Computed values

Crystal; Symmetry; System; Theory; Remark; Result
substitutional Al on the W site in amorphous W64B20N16; -; mean over sites; r2SCAN; a learned potential made the glass; "Al Bader charge 2.12 e; V_Bader(Al) 5.0 Å3; atomic magnetic moment of Al 0.0 μB; first-neighbour distance of the Al atom 2.05 angstrom"
perovskite SrTiO3 with 4 Ba for Sr in 8 formula units; -; one quasi-random cell, (001) film at +2% biaxial strain, space group Ama2, pseudocubic axes a ≤ b; PBEsol; "not checked against measurements; for one orientation of the dopants; the cell is polar, so this may be a frozen ferroelectric's response; omits the quantum motion that keeps real SrTiO3 non-polar; includes local shifts around the defects"; ionic dipole moment per unit volume from formal charges 27.9 μC cm⁻²
non-crystalline In–Ga–Zn oxide with [In]:[Ga]:[Zn] = 1:4:1; -; O atom (bonded to 1 In and 3 Ga at 1.87 to 2.56 Å), defect-free, quenched sample 1; LAK on r²SCAN geometries; "such values missed their lab check; a learned potential made the glass"; NQCC C_Q for ¹⁷O -2.05 MHz
pristine TiN(100); -; "reaction [C4H9S]* + ZrCl4 → Cl* + [C4H9S]ZrCl3 at a full inhibitor layer of butanethiol (bound by BuSH → C4H9S* + ½ H2; 5.6 per nm²), 1.78 nm² cell, gas at 10 Pa"; transition-state theory on rev-vdW-DF2//r²SCAN+rVV10; "not checked against measurements; from a constrained structure, not a true saddle; the reference layer relaxed to a lower form; the top may be a constrained point on the way into the layer; with estimated vibrations"; "Arrhenius activation energy for reaction from the adsorbed state (250 °C) 2.93 eV; log10 of the forward rate constant from the adsorbed state (s⁻¹) at 250 °C -16.1; log10 of the reactive sticking coefficient at 250 °C -30.7"
w-Al0.67Sc0.33N with Be at 12.5% of the metal sites and charge-balancing vacancies at 4.17% of the N sites; -; stress-free, one quasi-random Al26Sc16Be6N46 cell; HSE06; the same calculation in r2SCAN+rVV10 missed its lab check; kt2 (electromechanical coupling) 25.7 %
bare RuAl(110); -; "surface Al atom (bonded to 6 Ru and 3 Al, and to N and C of the adsorbate; 0.3 Å below the adsorbate-free surface's top heavy atom) beside intact adsorbed pyridine, coverage 1.00 per nm²"; RPBE ΔSCF on r²SCAN+rVV10 geometries; its lab check passed, but had no case like this; XPS chemical shift of Al 2p3/2 from the substrate component 0.51 eV
zinc-blende InP; -; Ti_i defect; HSE06; "a lower state may be missing; less sure for a partly filled d or f shell; this method missed its lab check"; "(3+/2+) defect level above the top of the valence band 0.41 eV; (3+/2+) defect level below the bottom of the conduction band 1.01 eV; (2+/1+) defect level above the top of the valence band 1.21 eV; (2+/1+) defect level below the bottom of the conduction band 0.21 eV"
germanium (100) surface in the 2×1 reconstruction with one hydrogen atom at each end of every dimer; -; etch step (*Ge)2(*GeH)GeH + NH3(g) → (*Ge)2GeH(NH2) + *GeH2 (NH3 breaking the Ge-Ge dimer bond), 1.28 nm² cell; RPBE//r²SCAN+rVV10; r2SCAN+rVV10 missed its lab check on barriers; "E(TS) − E(adsorbed reactants) 1.03 eV; barrier height relative to the separated reactants 1.11 eV; Ea (reverse) 0.32 eV; overall activation barrier ΔE‡ (largest uphill difference between any state and a subsequent one) 1.11 eV"
amorphous Ga-Zn oxide (Ga:Zn = 1:1); -; "Zn atom (neighbours O at 1.95, 2.00 and 2.21 Å; H at 1.58 Å; nearest metal Ga at 3.11 Å; 1.58 Å from the defect) at interstitial H (charge -1; as H on metal; nearest metals Zn at 1.6 Å, Ga at 2.2 Å, Ga at 2.4 Å, Ga at 2.9 Å and Ga at 3.0 Å)"; LAK ΔSCF on r²SCAN geometries; "not checked against measurements; a learned potential made the glass; usually not the lowest form at this charge; without the cell's charged background, about 0.2 eV higher per unit of positive charge"; Zn 2p core-level binding energy shift relative to the Zn average in the defect-free film 0.12 eV
non-crystalline In–Ga–Zn oxide with [In]:[Ga]:[Zn] = 4:2:3; -; In atom (bonded to 6 O at 2.12 to 2.23 Å), defect-free, quenched sample 5; HSE06 on r²SCAN geometries; "such values missed their lab check, which had only other elements; a learned potential made the glass"; ¹¹⁵In quadrupole coupling C_Q (eQV_zz/h) -120 MHz
Br atom elimination from CHBr upon gas-phase electron capture to leave the CH⁻ anion; -; -; PBE0-D3(BJ)//ωB97X-D3(BJ); "not checked against measurements; a ground state's spin is unsure"; thermochemical threshold at 0 K 2.05 eV
a-In-Ga-O (cation ratio In:Ga = 2:1); -; "O atom (bonded to 4 In; 3.10 Å from the defect) at interstitial H (charge -1; as H on metal; nearest metals In at 1.9 Å, In at 1.9 Å, In at 2.8 Å, In at 3.0 Å and In at 3.3 Å)"; HSE06 on r²SCAN geometries; "such values missed their lab check; a learned potential made the glass; usually not the lowest form at this charge; includes a lasting rearrangement of the glass"; NQCC C_Q for ¹⁷O -2.60 MHz
nitrogen incorporated in place of oxygen in an amorphous oxide of In, Ga and Zn in the atomic ratio 1:1:2; -; at an O site originally bonded to Zn at 1.97 Å, Zn at 2.07 Å, In at 2.13 Å, In at 2.29 Å, Fermi level at the conduction band minimum, against ½N2 and ½O2; HISS; "a learned potential made the glass; not checked against measurements, and a related check on crystals missed; a single hole may be bound too weakly; one site in one model"; E^f (q = 0) 4.96 eV
Pt2B; P63/mmc; -; r²SCAN+rVV10//rev-vdW-DF2; not checked against measurements; "harmonic-level free energy change on formation from the elements at 200 °C -0.219 eV/atom; harmonic-level free energy change on formation from the elements at 300 °C -0.225 eV/atom; harmonic-level free energy change on formation from the elements at 400 °C -0.230 eV/atom"
amorphous Al2O3 with 7.2 OH per nm²; -; "reaction [C5H9O2]* + MoO2Cl2 → Cl* + [C5H9O2]MoO2Cl at a full inhibitor layer of pivalic acid (bound by tBuCOOH + OH* → C5H9O2* + H2O; 3.6 per nm²), less one molecule per cell,, 1.11 nm² cell"; r²SCAN+rVV10; "not checked against measurements; one patch of a glass that a learned potential made; the slab has a lower form"; ΔEr for non-interacting reactants going to non-interacting products 1.20 eV
Mg at the Σ7 (321)[-111] symmetric tilt grain boundary in fcc Cu; -; one solute atom per 0.96 nm²; r2SCAN; this method missed its lab check; impurity segregation energy from substitutional solution in bulk copper, energetically most favourable site (negative if bound) -0.65 eV
an isolated pair of neutral Os atoms; -; lowest electronic state found, relative to the separate atoms; scalar-relativistic CCSD(T); "not checked against measurements; lacks spin-orbit coupling, which matters here"; "interatomic potential energy U(r) at r = 1.8 Å -0.306 eV; interatomic potential energy U(r) at r = 2 Å -2.708 eV"
interstitial H near the interface of amorphous ZrO2 on amorphous Al2O3; -; 2.2 Å into the amorphous Al2O3 from interface 1, bonded to 1 O at charge +1, bonded to 1 Al at charge -1; HSE06; one site in one model; "total spin moment in charge state +1 0.00 μB; length of the shortest bond formed by the H atom, with O, charge state +1 1.002 angstrom; IAO charge of the H atom, charge state +1 0.38 e"
Ga and La co-doped wurtzite AlN (16.7% and 16.7% of cation sites, respectively); -; stress-free, one quasi-random Al32Ga8La8N48 cell; r2SCAN; the same calculation in HSE06 missed its lab check; theoretical E_gap (counting any defect levels) 2.53 eV
the reaction Mo(C6H6)* + O* → Mo* + cyclo[CH(O)CHCHCHCHCH]* on Mo(111); -; -; harmonic transition-state theory on optB88-vdW//rev-vdW-DF2; "the same calculation in rev-vdW-DF2 missed its lab check on barriers; the saddle is only one stage's, and another may be higher; DFT didn't follow the whole path"; "log10 of the forward rate coefficient in s⁻¹ per surface site at 200 °C, for unit coverages of the reactants -7.9; log10 of the forward rate coefficient in s⁻¹ per surface site at 300 °C, for unit coverages of the reactants -4.5; log10 of the forward rate coefficient in s⁻¹ per surface site at 400 °C, for unit coverages of the reactants -2.1; base-10 logarithm of the per-site reverse rate constant in s⁻¹ at 300 °C and unit coverages 10.7"
chlorinated m-HfO2(-111), Cl areal density 9.2 × 10¹⁴ cm⁻²; -; reaction Hf(NH3)* + 4 Cl* → Hf vacancy + HfCl4(NH3)(g) at a top Hf atom (originally bonded to 4 O and 3 Cl), 1.31 nm² cell; r²SCAN+rVV10; "not checked against measurements; includes the strain of a crowded layer; may include a rearrangement of the surface"; energy cost of releasing the etch product from the surface into the gas phase 1.98 eV
near-interface Si dangling bond with three N back-bonds at Si3N4 on both polar faces of Al0.25Ga0.75N; -; 1.0 Å into the amorphous Si3N4 from interface 2, the N face, (000-1), of Al0.25Ga0.75N against Si3N4, total charge 0, reaction: Si• + H2O → Si-OH + H; RPBE; "one path at one site in one model; the released atom ends up bonded, not free; not checked against measurements"; "formation energy of the initial state from the neutral dangling bond and gas-phase H2O 0.54 eV; energy at the top of the minimum-energy path relative to the unreacted neutral dangling bond and isolated H2O 1.62 eV; ΔEFS vs. DB⁰ + H2O(g) 0.86 eV"
bare Al(110) following nitrogen adsorption, 4.4 × 10¹⁴ cm⁻² N added; -; 0.90 nm² cell; r²SCAN+rVV10; a rebuilt layer, which a real surface needn't reach; broken back-bond count per simulation cell 6
gaseous Ge(OH)(dmamp)⁺; -; doublet, cation of: (1-dimethylamino-2-methyl-2-propoxo)(hydroxo)germanium; ωB97X-D3(BJ); -; zero-point vibrational energy 5.901 eV
borosilicate glass (BSG) with 4 B atoms per 15 Si atoms (Si30B8O72 cell); -; reaction B-O + H2O → B-OH + H-O of one molecule with one B-O bond, at one 1.36 Å bond picked as typical, with the attacked B bonded to 3 O, and the leaving O to 1 B and 1 Si at an angle of 150° to the bond; PBE0-D3(BJ) on r²SCAN+rVV10 geometries; "the same calculation in r2SCAN+rVV10 missed its lab check on reaction energies; the glass is a bond-switching model"; energy of the product minus that of the free molecule plus the empty glass -0.20 eV
SiC; P63mc; slip by 1/3[1-100] on (0001), 6H polytype, in the glide set, under 2% compressive biaxial strain in the plane; PBEsol on r²SCAN geometries; not checked against measurements; "unstable stacking fault energy γ_usf with relaxation only normal to the slip plane 3253 mJ/m²; generalized stacking fault energy (GSFE) at the end of the slip path, relaxed only normal to the fault plane 3.2 mJ/m²"
reaction Si2Cl6* → 2 SiCl3* on Ni/Si-terminated NiSi(111) precovered with 2.6 Si per nm²; -; 1.16 nm² cell; harmonic transition-state theory on RPBE//rev-vdW-DF2; "only an estimate, as no saddle converged; may be too fast, as any rise to the separated fragments isn't counted; the reactant is unbound in this method, so this means little"; "log10 k_fwd (s⁻¹) at 200 °C -3.2; log10 k_fwd (s⁻¹) at 300 °C -0.3; log10 k_fwd (s⁻¹) at 400 °C 1.7"
atomic O adsorbed on a free monolayer of h-BN; -; coverage 0.74 per nm²; r²SCAN+rVV10; -; "closest bonding distance of adsorbate O to surface N 1.50 angstrom; closest bonding distance of adsorbate O to surface B 1.46 angstrom"
Zr_ad on Al/Zr-terminated L1_2-Zr3Al(100); -; top atoms shifted to the lowest form found in the cut's own cell; PBEsol; "the same calculation in r2SCAN missed its lab check on pure metals' adatoms; its lowest form is Zr on Al's site plus Al adatom"; "migration energy 1.05 eV; activation energy Q for diffusion, formation plus migration, at exact stoichiometry and 300 °C 2.41 eV; migration barrier counted from the lowest metastable state on its path 0.80 eV"
Al3Pt2; P-3m1; jump of one host Pt atom into a neighboring Pt vacancy, 2.98 Å jump with fractional vector 0.33, 0.67, -0.33; LAK + a wind-force scattering model; "the same calculation in r2SCAN missed its lab check; its sign is often wrong in transition metals"; K (= Z*w·ρ, j ∥ jump direction, negative along the electron flow) -458 μΩ cm
reactant complex of the gas-phase insertion MoH2Cp2 + SiH2 → MoH(SiH3)Cp2; -; singlet; PW6B95-D3(BJ)//ωB97X-D3(BJ); not checked against measurements; H − H(separated reactants) at 298 K -111.8 kJ/mol
ScSi(010) slab with one Ti atom substituted at the Si site 0.4 Å below its Sc-terminated surface; -; axes c < a < b; BEEF-vdW on rescaled rev-vdW-DF2 geometries; "the same calculation in rev-vdW-DF2 missed its lab check on pure metals; magnetic, but relaxed without spin; reference state: run without spin, though it may be magnetic"; segregation energy ΔE_seg referenced to a like site 5.4 Å beneath the surface (negative values favour this site) -0.26 eV